First-principles data

α-quartz SiO2(0001) with 9.7 geminal silanols per nm², etch step (*O)SiCl3 + HCl(g) + H2O(g) → *OH + H2O(g) + SiCl4(g) (HCl breaking the last Si-O back bond, with H2O as the proton's relay; once the site has reacted with 1 HCl), 1.44 nm² cell; HSE06-D3(BJ)//r2SCAN+rVV10 with a CCSD(T) cluster correction (remark: not checked against measurements; a proton is already shared or passed in the adsorbed state); co-adsorption energy of both molecules before reaction (negative if bound) -0.88 eV
β-Si₃N₄(0001) with a mixed termination of 6.0 NH₂ nm⁻² and 6.0 NH nm⁻², etch step (*N)2(*NH)Si(CH3) + HF(g) + H2O(g) → (*N)2(*NH)SiF + CH4(g) + H2O(g) (HF replacing CH3, with H2O as the proton's relay), periodic slab with a lateral area of 1.50 nm²; HSE06-D3(BJ)//r2SCAN+rVV10 with a CCSD(T) cluster correction (remark: not checked against measurements; a proton is already shared or passed in the adsorbed state); co-adsorption energy of both molecules before reaction (negative if bound) -1.10 eV